Calculated properties

Formula & Case & Theory & Remark & Defect transition level (+1/0) above E_V of In0.5Ga0.5As [eV] & Defect transition level (+1/-1) above E_V of In0.5Ga0.5As [eV] & Defect transition level (0/-1) above E_V of In0.5Ga0.5As [eV] \\
\hline
interstitial H near the interface of Al2O3 on cation-terminated In0.5Ga0.5As(001) & 0.1 Å into the amorphous Al2O3 from interface 1, the upper cation-terminated (001) face of In0.5Ga0.5As against Al2O3, bonded to 1 O at charge +1, bonded to 1 O at charge -1 & HISS & one site in one model; one charge is only metastable; the H stays a proton, with its electrons on the stack's own atoms; the same calculation in HSE06 missed its lab check & 1.44 & 1.24 & 1.04 \\